Computed values

Y$_3$LiCu$_2$ (No. 123) was studied in DFT (PBEsol), where its elastic stiffness c33 equals 59.31 GPa, its elastic stiffness c44 equals 33.05 GPa, its Drude plasma energy ħω_p averaged over directions equals 3.989 eV, its Drude ħω_p (ab-plane component) equals 4.292 eV, its Drude plasma frequency for light polarized along c equals 3.300 eV and its direction-averaged ρλ equals 13.87 10⁻¹⁶ Ω m².
Within hybrid DFT (HSE06), RbScO$_2$ (No. 194) is found to have a calculated minimum direct band gap of 5.557 eV.